{"compound": "SmNi2B2C", "space_group": "I4/mmm", "method": "DFT (PBEsol)", "N(E) within ~0.2 eV of E_F [states/eV per atom]": 1.665, "degree of spin polarisation around E_F [%]": 79.94, "maximum local spin moment [μB]": 5.238}
{"compound": "InAl3PAs3", "space_group": "Pm", "method": "HSE06 hybrid DFT", "computed maximum gap around the Fermi energy [eV]": 2.058, "computed occupied-unoccupied gap [eV]": 2.058}
{"compound": "MgY2F8 (110)", "space_group": "C2/m", "system": "film thickness 11.0 Å", "method": "r²SCAN+D3(BJ)+SOC", "E_vac − E_VBM [eV]": 8.38}
{"compound": "ZrPtNi3Pd", "space_group": "R3m", "method": "DFT-LDA", "remark": "doubtful: the cell and its end members may not have kept one structure", "mixing enthalpy with respect to F-43m ZrPtNi4 and F-43m ZrPtPd4 [meV atom⁻¹]": 14.80}
{"compound": "BeCu2Br4", "space_group": "I-42m", "system": "(100) surface, 14.0 Å film", "method": "r²SCAN+SOC", "E_vac − E_VBM [eV]": 5.78}
{"compound": "Sc4SbP2S", "space_group": "Cmmm", "method": "vdW-DF3-opt2", "ΔH_f [eV atom⁻¹]": -1.53}
{"compound": "RaS2", "space_group": "C2/c", "system": "Se substituting for S, 1 in 16", "method": "vdW-DF-cx", "remark": "doubtful: it includes the strain energy of another functional's geometry", "ΔE_sub [eV]": 0.35}
{"compound": "GeI2 (germanium(II) iodide)", "space_group": "R-3m", "system": "nanosheet, 2 ML", "method": "rVV10", "directionally averaged hole effective mass (harmonic mean) [m_e]": 1.103}
{"compound": "lautite (CuAsS)", "system": "(110) surface plane, film thickness 5.3 Å", "method": "HSE06 hybrid DFT", "remark": "doubtful: it includes the strain energy of another functional's geometry", "surface energy γ [J/m2]": 0.54}
{"compound": "KAuC2 (110)", "space_group": "P4/mmm", "system": "film thickness 14.9 Å", "method": "DFT (PBEsol)", "EA [eV]": 3.21}
{"compound": "TiPt4Pd3Si8", "space_group": "Pm", "method": "HSE06 hybrid DFT", "N(E) within ~0.4 eV of E_F [states/eV per atom]": 0.271}
{"compound": "Fe2PdNi6 (001)", "space_group": "C2/m", "system": "film thickness 7.1 Å", "method": "DFT-LDA", "computed E_gap [eV]": 0.00}
{"compound": "LaMnSbO6", "space_group": "P312", "method": "r2SCAN meta-GGA", "V/N [Å^3/atom]": 13.2}
{"compound": "MgCd2S2Te", "space_group": "Cm", "method": "HSE06 hybrid DFT", "computed E_gap [eV]": 1.00}
{"compound": "CaIrP", "space_group": "P213", "system": "point defect Au_Ir, 1 of 8 replaced", "method": "AM05", "remark": "doubtful: it includes the strain energy of another functional's geometry", "ΔE_sub [eV]": 0.61}
{"compound": "Ba2CdP2 (100)", "space_group": "Cmc21", "system": "film thickness 4.4 Å", "method": "PET-OMAD-S (machine-learned potential)", "surface energy γ [J/m2]": 0.56}